Simulation summary

At the HSE06 ΔSCF on r2SCAN+rVV10 geometries level, an O atom (in C9H17N2O3Zr; bonded to 2 O) of the adsorbed product of the step O-Zr(C5H5)(NMe2)2* + O3 → O-Zr(C5H5)(NMe2)(NMeCH2-OOOH)* (earlier: ZrCp(NMe2)3 binds at O-H and loses NMe2 as HNMe2) on α-cristobalite SiO2(101) with 4.9 Q³ silanols/nm² (coverage 0.61 per nm²) (remark: its lab check passed, but had no case like this; the product may have lower forms; less sure, as electrons probably drifted into a level that the hole pulls down) shows an O 1s BE (vs. E_vac of the adsorbate-free surface, one-point calibration to experiment) of 540.62 eV and an O 1s chemical shift referenced to the substrate's own O 1s line of 2.66 eV.